Computed values

Ti3TaIr12 (space group P4/mmm, tetragonal) by r²SCAN -> density of states at the Fermi level with spin-orbit coupling 0.56 per eV per atom, cohesive energy with SOC 6.91 eV per atom
V2PtN (space group R-3m, rhombohedral) by r²SCAN -> N NQCC (absolute value) 0.028 MHz, highest-frequency N NQR line 0.021 MHz